First-principles data

Within MACE-MPA-0 (machine-learned potential), In2CS (space group R3m, No. 160) is found to have an elastic constant C44 of 7.01 GPa.

intermetallic CoPd2Ni2 (space group I4mm, No. 107) was studied in PET-OMat-S (machine-learned potential), where its elastic constant C44 equals 102.4 GPa.

PbTiCl6 (lead titanium chloride) (space group R3, No. 146) was studied in PET-MAD-S 1.6+D3(BJ) (machine-learned potential), where its elastic constant C44 equals 6.01 GPa and its Voigt-Reuss-Hill Poisson ratio ν_VRH equals 0.335.

CsLiCl2 (cesium lithium chloride) (space group P4/nmm, No. 129) was studied in DFT (PBE), where its elastic constant C44 equals 5.10 GPa and its Voigt-Reuss-Hill Poisson ratio ν_VRH equals 0.321.

Mn4Si3Ge (space group R3, No. 146) was studied in SevenNet-0 (machine-learned potential), where its elastic constant C44 equals 58.86 GPa and its Voigt-Reuss-Hill Poisson ratio ν_VRH equals 0.327.

Within MACE-MPA-0 (machine-learned potential), intermetallic Ga2AlBi3 (space group I-4m2, No. 119) is found to have an elastic constant C44 of 23.68 GPa.

MnVCS (space group P3m1, No. 156) was studied in PET-OMat-S (machine-learned potential), where its elastic constant C44 equals 55.66 GPa and its Voigt-Reuss-Hill Poisson ratio ν_VRH equals 0.292.

Ga4AlP4As (space group R3m, No. 160) was studied in SevenNet-l3i5 (machine-learned potential), where its elastic constant C44 equals 32.85 GPa, its Voigt-Reuss-Hill Poisson ratio ν_VRH equals 0.276, its theoretical Vickers hardness (H_v, empirical model) equals 5.694 GPa, its polycrystalline longitudinal sound velocity equals 5.564 km s⁻¹, its transverse elastic wave velocity in the polycrystal equals 3.097 km s⁻¹ and its θ_D from the mean sound velocity equals 370.3 K.

Within PET-OMAD-S (machine-learned potential), TaMo3N4 (tantalum molybdenum nitride) (space group P-3m1, No. 164) is found to have an elastic constant C44 of 224.9 GPa, a Voigt-Reuss-Hill Poisson ratio ν_VRH of 0.254, a polycrystalline longitudinal sound velocity of 7.455 km s⁻¹, a transverse elastic wave velocity in the polycrystal of 4.281 km s⁻¹ and a θ_D from the mean sound velocity of 657.0 K.

In2CO (space group P3m1, No. 156) was studied in SevenNet-l3i5 (machine-learned potential), where its elastic constant C44 equals 41.54 GPa.

Within SevenNet-l3i5 (machine-learned potential), NbMoB4 (space group P6/mmm) is found to have an elastic constant C44 of 67.40 GPa.

InAlS3 (indium aluminum sulfide) (space group R3c, No. 161) was studied in PET-OMat-S (machine-learned potential), where its elastic constant C44 equals 28.99 GPa, its highest Γ-point phonon frequency of the simulation cell equals 347.9 cm^-1, its Voigt-Reuss-Hill Poisson ratio ν_VRH equals 0.310, its polycrystalline longitudinal sound velocity equals 5.631 km s⁻¹, its transverse elastic wave velocity in the polycrystal equals 2.956 km s⁻¹ and its θ_D from the mean sound velocity equals 363.1 K.

Si3C2Ge (space group P3m1, No. 156) was studied in MACE-MPA-0 (machine-learned potential), where its elastic constant C44 equals 45.63 GPa.

HfTiNO (space group R3m) was studied in MACE-MPA-0 (machine-learned potential), where its elastic constant C44 equals 83.88 GPa and its Voigt-Reuss-Hill Poisson ratio ν_VRH equals 0.332.

intermetallic TaRu2Al (space group P4/mmm, No. 123) was studied in PET-MAD-S 1.6 (machine-learned potential), where its elastic constant C44 equals 98.05 GPa, its Voigt-Reuss-Hill Poisson ratio ν_VRH equals 0.255, its polycrystalline longitudinal sound velocity equals 5.594 km s⁻¹, its transverse elastic wave velocity in the polycrystal equals 3.207 km s⁻¹ and its θ_D from the mean sound velocity equals 433.5 K.

Within DFT (PBEsol), AlIn2GaO6 (aluminum indium gallium oxide) (space group R3, No. 146) is found to have an elastic constant C44 of 77.07 GPa, a highest Γ-point phonon frequency of the simulation cell of 652.4 cm^-1, a mixing energy relative to In3GaO6 and Al3GaO6 in the R3 structure of 21.57 meV atom⁻¹, a Voigt-Reuss-Hill Poisson ratio ν_VRH of 0.291, a polycrystalline longitudinal sound velocity of 6.682 km s⁻¹ and a transverse elastic wave velocity in the polycrystal of 3.627 km s⁻¹.

YScN2 (yttrium scandium nitride) (space group P4/mmm, No. 123) was studied in PET-OMat-S (machine-learned potential), where its elastic constant C44 equals 135.5 GPa, its Voigt-Reuss-Hill Poisson ratio ν_VRH equals 0.195, its polycrystalline longitudinal sound velocity equals 8.228 km s⁻¹, its transverse elastic wave velocity in the polycrystal equals 5.065 km s⁻¹ and its θ_D from the mean sound velocity equals 703.4 K.

Within SevenNet-0 (machine-learned potential), intermetallic RuCoNiCu (space group I-4m2, No. 119) is found to have an elastic constant C44 of 57.33 GPa, a Voigt-Reuss-Hill Poisson ratio ν_VRH of 0.406, a polycrystalline longitudinal sound velocity of 5.092 km s⁻¹, a transverse elastic wave velocity in the polycrystal of 2.027 km s⁻¹ and a θ_D from the mean sound velocity of 299.8 K.

Within PET-MAD-S 1.6 (machine-learned potential), InGaSb2 (indium gallium antimonide) (space group P3m1, No. 156) is found to have an elastic constant C44 of 20.16 GPa, a Voigt-Reuss-Hill Poisson ratio ν_VRH of 0.266, a theoretical Vickers hardness (H_v, empirical model) of 3.718 GPa, a polycrystalline longitudinal sound velocity of 3.729 km s⁻¹, a transverse elastic wave velocity in the polycrystal of 2.105 km s⁻¹ and a θ_D from the mean sound velocity of 219.6 K.

Within PET-MAD-S 1.6 (machine-learned potential), ScInN2 (space group P4/mmm) is found to have an elastic constant C44 of 134.7 GPa, a Voigt-Reuss-Hill Poisson ratio ν_VRH of 0.236, a polycrystalline longitudinal sound velocity of 7.469 km s⁻¹, a transverse elastic wave velocity in the polycrystal of 4.390 km s⁻¹ and a θ_D from the mean sound velocity of 633.1 K.

intermetallic Au2AgSn (space group P-6m2, No. 187) was studied in DFT-LDA, where its elastic constant C44 equals 35.92 GPa.

Within PET-OMat-S (machine-learned potential), chalcopyrite BeSiAs2 is found to have an elastic constant C44 of 67.67 GPa, a Voigt-Reuss-Hill Poisson ratio ν_VRH of 0.209, a polycrystalline longitudinal sound velocity of 6.116 km s⁻¹, a transverse elastic wave velocity in the polycrystal of 3.709 km s⁻¹ and a θ_D from the mean sound velocity of 454.4 K.

Pb4SnSe3Te2 (space group R3m) was studied in MACE-MPA-0 (machine-learned potential), where its elastic constant C44 equals 31.16 GPa.

LiPdAgIn (space group F-43m) was studied in DFT (PBEsol), where its elastic constant C44 equals 58.55 GPa and its Voigt-Reuss-Hill Poisson ratio ν_VRH equals 0.398.

Within DFT (PBEsol), MgGeN2 (space group P3m1) is found to have an elastic constant C44 of 53.71 GPa.

Within PET-OMat-S (machine-learned potential), TaNb2V3N6 (tantalum niobium vanadium nitride) (space group P-6, No. 174) is found to have an elastic constant C44 of 166.2 GPa, a highest Γ-point phonon frequency of the simulation cell of 699.7 cm^-1 and a mixing energy relative to TaVN2 and NbVN2 in the P-6 structure of 6.537 meV atom⁻¹.

WGeSi (space group I4mm, No. 107) was studied in PET-MAD-S 1.6 (machine-learned potential), where its elastic constant C44 equals 151.9 GPa.

In4GaAs2Sb3 (space group R3m, No. 160) was studied in MACE-MPA-0 (machine-learned potential), where its elastic constant C44 equals 16.57 GPa, its Voigt-Reuss-Hill Poisson ratio ν_VRH equals 0.313, its theoretical Vickers hardness (H_v, empirical model) equals 2.937 GPa, its polycrystalline longitudinal sound velocity equals 3.647 km s⁻¹, its transverse elastic wave velocity in the polycrystal equals 1.903 km s⁻¹ and its θ_D from the mean sound velocity equals 199.1 K.

TiMoN (titanium molybdenum nitride) (space group P3m1, No. 156) was studied in PET-OMat-S (machine-learned potential), where its elastic constant C44 equals 70.52 GPa, its Voigt-Reuss-Hill Poisson ratio ν_VRH equals 0.300, its polycrystalline longitudinal sound velocity equals 7.129 km s⁻¹, its transverse elastic wave velocity in the polycrystal equals 3.808 km s⁻¹ and its θ_D from the mean sound velocity equals 548.6 K.

CsKSBr3I3 (space group R3m, No. 160) was studied in SevenNet-l3i5+D3(BJ) (machine-learned potential), where its elastic constant C44 equals 2.11 GPa and its highest Γ-point phonon frequency of the simulation cell equals 224.6 cm^-1.

Within EAM (force field), intermetallic Ag3Al4 (space group I4/mmm, No. 139) is found to have an elastic constant C44 of 36.96 GPa and a Voigt-Reuss-Hill Poisson ratio ν_VRH of 0.356.

Cd3Hg2ZnTe6 (cadmium mercury zinc telluride) (space group P3m1, No. 156) was studied in PET-OMat-S (machine-learned potential), where its elastic constant C44 equals 12.05 GPa.